amorphous AlOF, reaction Al* + 3 F* + 3 SiI4(g) → Al vacancy + AlI3(g) + 3 SiFI3(g) at a top Al atom (originally bonded to 4 F and 2 O), in a rebuilt form of the surface, 1.39 nm² cell
functional: r2SCAN+rVV10
remark: this method missed its lab check on which materials etch; one site of one small amorphous model
overall reaction energy per atom removed: 4.83 eV